We ran r2SCAN on hexagonal Mn2Pb [P-62m] and found that its density of states within about 0.2 eV of the Fermi level is 0.645 states/eV per atom, its spin polarisation near the Fermi level is -36.60 % and its largest spin moment on one atom is 3.664 μB.